Calculated properties

Compound, Symmetry, Case, Theory, Remark, Result
scandium(III) selenide, No. 71, +0.5% [010] uniaxial strain, DFT-PBEsol, -, elastic strain energy 0.233 meV per atom; uniaxial tensile stress (negative in compression) 0.744 GPa
GeSi2, I41/amd, +0.8% biaxial strain in the (001) plane, GFN1-xTB (tight binding), -, elastic strain energy 1.050 meV per atom; half-trace of the in-plane stress tensor (compression negative) 0.914 GPa
MgCd3SeTe3, No. 156, +0.75% [11-20] uniaxial strain, DFT-r2SCAN, -, elastic strain energy 0.226 meV per atom; uniaxial tensile stress (negative in compression) 0.288 GPa
TiS, P63/mmc, -3.6% uniaxial strain along [1-100], PET-MAD-S 1.6 (machine-learned potential), -, elastic strain energy 9.661 meV per atom; uniaxial tensile stress (negative in compression) -5.776 GPa
hexagonal zinc telluride, No. 186, +3% [0001] uniaxial strain, DFT-PBEsol, -, elastic strain energy 6.064 meV per atom; uniaxial tensile stress (negative in compression) 2.568 GPa
beta-cristobalite silicon dioxide, No. 122, "(001) biaxial strain, ε = -0.8%", DFT-r2SCAN, -, elastic strain energy 0.508 meV per atom; half-trace of the in-plane stress tensor (compression negative) -0.327 GPa
ordered MgS0.5Se0.5, No. 166, "(0001) biaxial strain, ε = -2%", DFT-PBEsol, -, elastic strain energy 8.191 meV per atom; half-trace of the in-plane stress tensor (compression negative) -3.294 GPa
CaCrMnP2, No. 119, "(100) biaxial strain, ε = +1.5%", DFT-r2SCAN, doubtful, elastic strain energy 3.077 meV per atom; half-trace of the in-plane stress tensor (compression negative) 2.031 GPa
TiPtS3Se, No. 156, "(0001) biaxial strain, ε = +0.8%", r2SCAN+D3(BJ), -, elastic strain energy 1.417 meV per atom; half-trace of the in-plane stress tensor (compression negative) 1.399 GPa
LaLuCu2O2Se2, No. 99, "under uniaxial strain of -2.4% in the [100] direction, other dimensions fixed", PET-MAD-S 1.6 (machine-learned potential), -, elastic strain energy 4.906 meV per atom; uniaxial tensile stress (negative in compression) -4.046 GPa
α-quartz GeO2, P3121, +1.6% uniaxial strain along [1-100], rigid-ion Morse (force field), -, elastic strain energy 0.584 meV per atom; uniaxial tensile stress (negative in compression) 0.737 GPa
Cd2Hg2ZnSe5, No. 8, "(001) biaxial strain, ε = -0.75%", DFT-r2SCAN, -, elastic strain energy 0.588 meV per atom; half-trace of the in-plane stress tensor (compression negative) -0.453 GPa
Cu2Bi2O2SSe, No. 99, "under uniaxial strain of +2.4% in the [001] direction, other dimensions fixed", rVV10, -, elastic strain energy 2.801 meV per atom; uniaxial tensile stress (negative in compression) 2.092 GPa
silicon carbide, No. 156, "(11-20) biaxial strain, ε = +3%", BEEF-vdW, -, elastic strain energy 30.14 meV per atom; half-trace of the in-plane stress tensor (compression negative) 14.74 GPa
L12 Fe3Ge, -, -1% [111] uniaxial strain, SevenNet-0 (machine-learned potential), -, elastic strain energy 0.707 meV per atom; uniaxial tensile stress (negative in compression) -1.881 GPa
ZnN6, No. 14, -0.75% [010] uniaxial strain, rVV10, -, elastic strain energy 0.070 meV per atom; uniaxial tensile stress (negative in compression) -0.226 GPa
rhombohedral perovskite LAO, -, "-4.5% biaxial strain parallel to (0001), zero out-of-plane strain", vdW-DF-cx, -, elastic strain energy 75.41 meV per atom; half-trace of the in-plane stress tensor (compression negative) -27.49 GPa
Rb2VCl3F, Immm, "+2.4% uniaxial strain along [001], other dimensions held", CHGNet 0.3.0 (machine-learned potential), not the ground state, elastic strain energy 1.009 meV per atom; uniaxial tensile stress (negative in compression) 0.438 GPa
Hg2Zn3S2Te3, No. 160, "+1% biaxial strain parallel to (10-10), zero out-of-plane strain", DFT-HSE06, -, elastic strain energy 2.101 meV per atom; half-trace of the in-plane stress tensor (compression negative) 1.176 GPa
In3Al2P2Sb3, No. 160, "(0001) biaxial strain, ε = +3%", DFT-r2SCAN, -, elastic strain energy 18.47 meV per atom; half-trace of the in-plane stress tensor (compression negative) 3.249 GPa
Al2PAs, P-4m2, "+2.4% uniaxial strain along [001], other dimensions held", optPBE-vdW, -, elastic strain energy 4.408 meV per atom; uniaxial tensile stress (negative in compression) 2.675 GPa
sanmartinite (zinc tungstate), -, "under uniaxial strain of +2% in the [010] direction, other dimensions fixed", AM05, -, elastic strain energy 2.710 meV per atom; uniaxial tensile stress (negative in compression) 3.700 GPa
BaCaS2, R-3m, -0.8% biaxial strain in the (0001) plane, LAK, -, elastic strain energy 1.074 meV per atom; half-trace of the in-plane stress tensor (compression negative) -0.760 GPa
Rb2Li2ThO4, C2/m, "+2.25% biaxial strain in the (010) plane, other dimensions held", MACE-MPA-0 (machine-learned potential), -, elastic strain energy 5.918 meV per atom; half-trace of the in-plane stress tensor (compression negative) 2.332 GPa